Computed values

| compound | space group | case | method | remark | result |
|---|---|---|---|---|---|
| V_S+V_S pair on neighbouring sites spanning the layer of free-standing 1T-PtS$_2$ monolayer | - | - | rev-vdW-DF2 | an unsure charge correction; such values missed their lab check | (+2/+1) level relative to the valence band maximum -0.70 eV; (+2/+1) level's depth below the conduction band minimum 2.46 eV; (+2/+1) transition level referenced to vacuum -7.27 eV |
| O2 on Se's site in free-standing monolayer 1T-HfSe2 | - | - | dielectric-dependent range-separated hybrid r2SCAN | the same atoms are lower as another defect; no stable state was found at the charge between them; an unsure charge correction; a charge is only barely stable; such values missed their lab check | (+2/0) level relative to the valence band maximum 0.04 eV; (+2/0) level's depth below the conduction band minimum 2.02 eV; (+2/0) transition level referenced to vacuum -6.45 eV |
| bixbyite In$_2$O$_3$ | Ia$\bar{3}$ | In-site Ru, ground-state configuration in each charge state | DD-r2SCAN | a doubtful electronic state; not checked against measurements | (+1/0) level relative to the valence band maximum 2.96 eV; pressure coefficient of ε(+1/0) − E$_V$ 4 meV/GPa; rate of change with pressure of E$_C$ − E$_T$ for the (+1/0) level 32 meV/GPa |
| 4H-SiC | P6$_3$mc | Si-site W, ground-state configuration in each charge state | r²SCAN | not checked against measurements | (+2/+1) level relative to the valence band maximum 0.74 eV; pressure coefficient of ε(+2/+1) − E$_V$ 5 meV/GPa; rate of change with pressure of E$_C$ − E$_T$ for the (+2/+1) level -3 meV/GPa |
| zinc-blende BN | - | B-site W | DD-RSH-CAM | spin-orbit coupling matters here, and is left out; less sure for a partly filled d or f shell | (0/−1) level relative to the valence band maximum 6.16 eV; (0/−1) level's depth below the conduction band minimum 0.38 eV |
| α-Al2O3 | R-3c | interstitial Ir, net spin 1 μB at charge +2 and 0 μB at charge +1 | HISS | this method missed its lab check | (+2/+1) level relative to the valence band maximum 5.32 eV; (+2/+1) level's depth below the conduction band minimum 4.12 eV |
| N substituting for Se in free-standing monolayer 1T-SnSe$_2$ | - | - | r2SCAN+rVV10 | such values missed their lab check | (0/−1) level relative to the valence band maximum 0.76 eV; (0/−1) level's depth below the conduction band minimum 0.34 eV; (0/-1) transition level referenced to vacuum -5.57 eV |
| zinc-blende InAs | F-43m | interstitial Pd | DD-RSH-CAM | a lower state may be missing; spin-orbit coupling matters here, and is left out; less sure for a partly filled d or f shell; a charge may not be stable; this method missed its lab check | (+1/0) level relative to the valence band maximum 0.08 eV; (+1/0) level's depth below the conduction band minimum 0.45 eV |
| β-Si$_3$N$_4$ | - | Si-site Ge | DD-RSH-CAM | - | (0/−2) level relative to the valence band maximum 5.55 eV; (0/−2) level's depth below the conduction band minimum 1.34 eV |
| ScAl7N8 | Cm | Ni on Sc's site, an ordered alloy | HSE | less sure for a partly filled d or f shell; the host's gap may be too narrow; this method missed its lab check | (+1/0) level relative to the valence band maximum 0.47 eV; (+1/0) level's depth below the conduction band minimum 4.91 eV; (0/−1) level relative to the valence band maximum 2.47 eV; (0/−1) level's depth below the conduction band minimum 2.91 eV; (−1/−2) level relative to the valence band maximum 4.93 eV; (−1/−2) level's depth below the conduction band minimum 0.45 eV |
| monoclinic Ga$_2$O$_3$ | - | O-site C, O site in a shell of 3 Ga, mean radius 1.91 Å, charge states +3 and +2 with net moments of 1 μB and 0 μB respectively, the +2 state being metastable | r²SCAN | it has rearranged away from the named sites; one charge is never the lowest (negative U); this method missed its lab check | (+3/+2) level relative to the valence band maximum 1.63 eV; (+3/+2) level's depth below the conduction band minimum 1.39 eV |
| 2H-MoS$_2$ | P6$_3$/mmc | Li interstitial | HSE06 + a hydrogenic model with r2SCAN's band mass | a lower state may be missing; this method missed its lab check | (+1/0) level relative to the valence band maximum 1.36 eV; (+1/0) level's depth below the conduction band minimum 0.09 eV |